formula & system & method & remark & overall energy of reaction per atom etched [eV] \\
\hline
fluorinated (10$\bar{1}$0) facet of wurtzite-phase ZnO carrying 11.9 F per square nanometre & reaction Zn* + 2 F* + TMEDA(g) → Zn vacancy + ZnF2(TMEDA)(g) (TMEDA = tetramethylethylenediamine) at a top Zn atom (originally bonded to 4 F and 1 O), periodic surface cell, 1.34 nm² in area & RPBE//r²SCAN+rVV10 & not checked against measurements; the surface is metastable, as it has a lower form & 0.32 \\
HfF4(100) & reaction Hf* + 4 F* + Zn(C2H5)2(g) → Hf vacancy + HfF3(C2H5)(g) + ZnF(C2H5)(g) at a top Hf atom (originally bonded to 6 F), 1.52 nm² cell & HSE06-D3(BJ)//r²SCAN+rVV10 & r2SCAN+rVV10 missed its lab check on which materials etch & 4.24 \\